monoclinic yttrium(III) sulfide (C2/c); r2SCAN+rVV10; m* of holes at 7° from the normal to (001): 0.82 m_0; hole effective mass m_h* at 7° from [100]: 2.0 m_0; effective hole mass parallel to b: 2.9 m_0
tetragonal YbSr2SbBr3 (P4/mmm); r2SCAN+rVV10 shifted to the HSE06 gap; zero-frequency electronic refractive index: 2.12; optical dielectric constant: 4.50; index of refraction at 589 nm: 2.54; optical anisotropy Δn in the long-wavelength limit: 0.137; Δn at 589 nm: 0.383; direct absorption onset at α = 1 μm⁻¹: 2.00 eV
orthorhombic Al9Ru2Y3 (Immm); DFT-r2SCAN; stiffness coefficient c44: 69.3 GPa; stiffness coefficient c55: 88.0 GPa; stiffness coefficient c66: 83.6 GPa
Ni12Al3Ge (P4/mmm); DFT-r2SCAN; electron occupation of the 3d subshell per nickel atom: 8.9; mean energy of the filled nickel 3d states measured from the Fermi level: -2.07 eV; electron occupation of the 3p subshell per aluminum atom: 2.4; mean energy of the filled aluminum 3p states measured from the Fermi level: -4.36 eV; electron occupation of the 4s subshell per germanium atom: 1.5; mean energy of the filled germanium 4s states measured from the Fermi level: -9.71 eV
monoclinic Hg2KF8 (C2/m); r2SCAN+rVV10; hole density-of-states effective mass: 12 m_0; valence band effective density of states N_v at 300 K: 1.1e+21 per cm³; energy separation to the next valence band of the same spin: 1.27 eV
monoclinic C13H15ClN2O6 (P21); r2SCAN+rVV10; electron occupation of the 2p subshell per carbon atom: 2.6; C 2p-band center vs. VBM (occupied states): -4.82 eV; electron occupation of the 1s subshell per hydrogen atom: 0.7; H 1s-band center vs. VBM (occupied states): -5.07 eV; electron occupation of the 2p subshell per oxygen atom: 4.5; O 2p-band center vs. VBM (occupied states): -3.73 eV
orthorhombic CuBaH3 (Cmc21); DFT-r2SCAN; volume per atom: 14.2 Å³/atom
rhombohedral barium orthotellurate (R-3); DFT-r2SCAN; hole effective mass in the ab plane: 2.9 m_0; hole effective mass along the c axis: 3.0 m_0
hexagonal CuKTe (P-6m2); DFT-HSE06; calculated electronic band gap: 1.62 eV
Ca2Ni3IrSi4 (P-4m2); DFT-r2SCAN; PDOS(E_F) of calcium 3d orbitals per eV per atom of Ca: 0.30; PDOS(E_F) of nickel 3d orbitals per eV per atom of Ni: 0.35; PDOS(E_F) of iridium 5d orbitals per eV per atom of Ir: 0.35; PDOS(E_F) of silicon 3p orbitals per eV per atom of Si: 0.30
hexagonal Al2PtMg3Y3 (P-62m); DFT-r2SCAN; electron occupation of the 4d subshell per yttrium atom: 2.2; mean energy of the filled yttrium 4d states measured from the Fermi level: -1.49 eV; electron occupation of the 5d subshell per platinum atom: 9.3; mean energy of the filled platinum 5d states measured from the Fermi level: -3.17 eV; electron occupation of the 3p subshell per aluminum atom: 2.9; mean energy of the filled aluminum 3p states measured from the Fermi level: -1.40 eV
orthorhombic Fe2MnY2 (Pmmn); DFT-r2SCAN; mean Y Bader volume: 17.2 Å³; mean Mn Bader volume: 20.8 Å³; mean Fe Bader volume: 22.1 Å³